Computed values

[DFT-PBEsol] tetragonal Zr2AuAg in P4/mmm: mass per unit volume = 10.64 g/cc, average distance from each atom to its closest neighbor = 2.964 Å, cell parameter a = 3.042 Å, unit-cell edge length c = 8.223 Å, mean bond length between the Ag site and its 12 nearest neighbours = 3.013 Å